Computed values

[rev-vdW-DF2] Nb in place of one Ti atom 0.4 Å below the Si/Ti-terminated TiSi(210) surface, axes b < c < a: perpendicular height of niobium measured from the outermost atoms of the clean surface = -0.46 Å, Δr(Nb) relative to the lattice site = 0.04 Å, nearest-neighbor Nb–Si distance = 2.50 Å, nearest-neighbor Nb–Ti distance = 2.94 Å, QTAIM charge of Nb = 0.67 e, maximal displacement magnitude among host atoms = 0.04 Å